Computed values

[r2SCAN+rVV10] amorphous SiO2 with 4.1 OH per nm², band of the O-H stretch of OH bonded to Si (2 modes per cell) at the reacting site before the step O-H* + Si(nPr)(OMe)3 → O-Si(OMe)3* + C3H8, 1.5 nm² cell (remark: not checked against measurements; one small patch, and a learned potential made the glass): integrated IR absorption intensity per cell, polarised along the surface normal = 65 km/mol